DFT results

Formula & Space group & Method & Remark & Result & experimental value \\
\hline
ordered Ge0.125Si0.875 & P-4m2, tetragonal & PBEsol on HSE06 bands with spin–orbit coupling & - & μ_h (⊥ c, 300 K) 764.5 cm2/V·s; hole mobility along the c axis at room temperature 761.0 cm2/V·s; longitudinal hole mobility μ_h (along the stress, T = 300 K) 761.0 cm2/V·s; 300 K mobility of holes averaged over directions perpendicular to the stress 764.5 cm2/V·s & - \\
ordered W0.5Mo0.5S2 & P-6m2, hexagonal & PBEsol on HSE06 bands with spin–orbit coupling & - & μ_h (⊥ c, 300 K) 696.8 cm2/V·s; hole mobility along the c axis at room temperature 407.3 cm2/V·s; longitudinal hole mobility μ_h (along the stress, T = 300 K) 696.8 cm2/V·s; 300 K mobility of holes averaged over directions perpendicular to the stress 552.1 cm2/V·s & - \\
wurtzite ZnS & P63mc & PBEsol on HSE06 bands with spin–orbit coupling & - & μ_h (⊥ c, 300 K) 41.68 cm2/V·s; hole mobility along the c axis at room temperature 28.50 cm2/V·s; longitudinal hole mobility μ_h (along the stress, T = 300 K) 41.68 cm2/V·s; 300 K mobility of holes averaged over directions perpendicular to the stress 35.09 cm2/V·s & ZnS (cubic, F-43m): hole mobility 0.001 m²/(V s) (298 K); ZnS (phase not stated): hole mobility 10 cm²/(V s) (single crystal, 300 K) \\
Al2PSb & P3m1 & PBEsol on HSE06 bands with spin–orbit coupling & - & μ_h (⊥ c, 300 K) 795.0 cm2/V·s; hole mobility along the c axis at room temperature 128.5 cm2/V·s; μ_h (strain-plane average, 300 K) 795.0 cm2/V·s; p-type carrier mobility at room temperature, perpendicular to the plane of applied strain 128.5 cm2/V·s & - \\
InAl2BN4 & P-42m & PBEsol on HSE06 bands with spin–orbit coupling & - & μ_h (⊥ c, 300 K) 112.7 cm2/V·s; hole mobility along the c axis at room temperature 340.1 cm2/V·s; μ_h (strain-plane average, 300 K) 112.7 cm2/V·s; p-type carrier mobility at room temperature, perpendicular to the plane of applied strain 340.1 cm2/V·s & - \\
α-NaFeO2-type SrHfN2 & - & PBEsol on HSE06 bands with spin–orbit coupling & doubtful & μ_h (⊥ c, 300 K) 183.8 cm2/V·s; hole mobility along the c axis at room temperature 79.36 cm2/V·s; μ_h (strain-plane average, 300 K) 183.8 cm2/V·s; p-type carrier mobility at room temperature, perpendicular to the plane of applied strain 79.36 cm2/V·s & - \\
B3P2Sb & P3m1, trigonal & PBEsol on HSE06 bands with spin–orbit coupling & - & μ_h (⊥ c, 300 K) 2440 cm2/V·s; hole mobility along the c axis at room temperature 599.8 cm2/V·s; μ_h (strain-plane average, 300 K) 2440 cm2/V·s; p-type carrier mobility at room temperature, perpendicular to the plane of applied strain 599.8 cm2/V·s & - \\
wurtzite indium(III) phosphide & P63mc, hexagonal & PBEsol on HSE06 bands with spin–orbit coupling & - & μ_h (⊥ c, 300 K) 152.8 cm2/V·s; hole mobility along the c axis at room temperature 100.5 cm2/V·s; longitudinal hole mobility μ_h (along the stress, T = 300 K) 152.8 cm2/V·s; 300 K mobility of holes averaged over directions perpendicular to the stress 126.6 cm2/V·s & InP (cubic, F-43m): hole mobility 150 cm²/(V s) (300 K); InP (phase not stated): hole mobility 150 cm²/(V s) (300 K, pure material); InP (zincblende, F-43m): hole mobility 0.015 m²/(V s) (298 K) \\